Simulation summary

Ge4SeS3 [P-1, #2], Sn at the S position, ordered alloy, Wyckoff position 2i, coordinated by 3 Ge at an average distance of 2.43 Å | r²SCAN+rVV10 (remark: this charge state isn't settled) | tin Bader net charge at a total defect charge of +3 0.69 e | tin Bader net charge at a total defect charge of +1 0.37 e | tin Bader net charge at a total defect charge of 0 0.27 e | tin Bader net charge at a total defect charge of -1 0.11 e | tin Bader net charge at a total defect charge of -2 0.03 e